1. beta-silver metavanadate (Cm), strontium substituting for silver, 2a site at (0.3, 0, 0.91): r²SCAN with HSE06 band edges (remark: further charges may be stable) emission linewidth at 300 K for hole capture by the 0 charge state 0.38 eV